DFT results

According to transition-state theory on HSE06-D3(BJ)//r2SCAN+rVV10, the reaction O-H* + Mo(NMe2)4 → O-Mo(NMe2)3* + HNMe2 (Mo(NMe2)4 = tetrakis(dimethylamido)molybdenum) at a full inhibitor layer of aniline (bound by aniline + OH* → C6H6N* + H2O; 4.5 per nm²), less one molecule per cell, on amorphous Al2O3 film surface with an areal OH density of 7.2/nm² (1.11 nm² supercell, gas pressure 10 Pa) (remark: not checked against measurements; from a constrained structure, not a true saddle; one patch of a glass that a learned potential made; the final products' energy is unknown; the slab has a lower form; with estimated vibrations) has a lg(r_net / s⁻¹) per site, competing pathways excluded, T = 150 °C of -57.9, a lg(r_net / s⁻¹) per site, competing pathways excluded, T = 250 °C of -47.8 and a lg(r_net / s⁻¹) per site, competing pathways excluded, T = 350 °C of -41.0.

According to transition-state theory on optB88-vdW//r2SCAN+rVV10, the reaction O-H* + Ru(EtCp)(dmpd) → O-Ru(EtCp)* + Hdmpd (Ru(EtCp)(dmpd) = (2,4-dimethylpentadienyl)(ethylcyclopentadienyl)ruthenium) at a full inhibitor layer of butylphosphonic acid (bound by BuPO3H2 + OH* → PC4H10O3* + H2O; 0.7 per nm²) on methylated amorphous SiO2 (a model of SiOCH), with 2.8 Si-CH3 and 1.4 OH per nm² (1.45 nm² cell, gas at 10 Pa) (remark: not checked against measurements; from a constrained structure, not a true saddle; one patch of a glass that a learned potential made; the slab may have a lower form; the top may be a constrained point on the way into the layer; with estimated vibrations) has a lg(r_net / s⁻¹) per site, competing pathways excluded, T = 150 °C of -14.0, a lg(r_net / s⁻¹) per site, competing pathways excluded, T = 250 °C of -11.6 and a lg(r_net / s⁻¹) per site, competing pathways excluded, T = 350 °C of -9.9.

According to transition-state theory on rev-vdW-DF2//r2SCAN+rVV10, the reaction SiH3(NiPr2) → SiH2(NiPr2)* + H* (SiH3(NiPr2) = (diisopropylamino)silane) at a full inhibitor layer of aniline (bound by aniline → C6H6N* + ½ H2; 1.9 per nm²) on pristine Ru(0001) (1.57 nm² supercell, gas pressure 10 Pa) (remark: not checked against measurements; assumes that the H is carried off; with estimated vibrations) has a lg(r_net / s⁻¹) per site, competing pathways excluded, T = 150 °C of 4.3, a lg(r_net / s⁻¹) per site, competing pathways excluded, T = 250 °C of 4.3 and a lg(r_net / s⁻¹) per site, competing pathways excluded, T = 350 °C of 4.3.

At the transition-state theory on r2SCAN+rVV10 level, the reaction [C2H5O]* + Ru(PhEt)(Et-chd) → [C2H5O]Ru(PhEt)* + Et-chd (Ru(PhEt)(Et-chd) = (1-ethyl-1,4-cyclohexadiene)(ethylbenzene)ruthenium) at a full inhibitor layer of ethanol (bound by EtOH → C2H5O* + ½ H2; 6.7 per nm²), less one molecule per cell, on pristine TiN(100) (1.78 nm² supercell, gas pressure 10 Pa) (remark: not checked against measurements; from a constrained structure, not a true saddle; its electronic state is in doubt; the final products' energy is unknown; with estimated vibrations) shows a lg(r_net / s⁻¹) per site, competing pathways excluded, T = 150 °C of -41.8, a lg(r_net / s⁻¹) per site, competing pathways excluded, T = 250 °C of -34.0 and a lg(r_net / s⁻¹) per site, competing pathways excluded, T = 350 °C of -28.8.